Simulation summary

## Li2BaCrO4 [I-42m], spins up-down-up-down
PBEsol+U results
magnetic moment per atom: 0.00 μ_B/atom

## Ru₂Ir₂Co [R3m, rhombohedral]
BEEF-vdW results
magnetic moment per atom: 0.33 μ_B/atom

## Co₂Pt₃Ni₃ [Pm, monoclinic]
HSE06 results
magnetic moment per atom: 1.06 μ_B/atom

## FePb [P6/mmm, hexagonal], UUD spin structure
WC results
magnetic moment per atom: 0.38 μ_B/atom

## NbFeIrNi [Pmmm, orthorhombic]
TPSS results
magnetic moment per atom: 0.42 μ_B/atom

## MnFe₃CoNi₃ [Imm2, orthorhombic]
optPBE-vdW results
magnetic moment per atom: 1.34 μ_B/atom

## MnN2Se2 [P-3m1], -1.5% biaxial strain in the (0001) plane
vdW-DF2 results
magnetic moment per atom: 0.55 μ_B/atom

## Ti₅Co₄Pt [P4/mmm, tetragonal]
optB86b-vdW results
magnetic moment per atom: 0.11 μ_B/atom